| Formula | Symmetry | Case | Functional | Calculated VBM–CBM gap [eV] |
|---|---|---|---|---|
| ZrPd$_2$Cu(100) surface | Pmmn, No. 59 | 6.8 Å slab | HISS+SOC | 0.0 |
| Zn2In4Se7S | Pm | - | HSE06+D3(BJ) | 0.5 |